{"formula": "α-quartz silicon dioxide", "sg": "P3_221", "case": "Tc substitutional on Si, charge 0, spin 1/2, about C2 symmetry, nucleus: Tc with 4 O at 1.85 to 1.86 Å, part of the defect and with the most spin", "xc": "HSE06", "remark": "transition-metal guests' couplings missed their lab check; the ground state is unsure; the orbital term is left out, and may be large", "isotropic ⁹⁹Tc hyperfine coupling a [MHz]": -467, "⁹⁹Tc dipolar hyperfine constant b (A∥ = a + 2b) [MHz]": -133}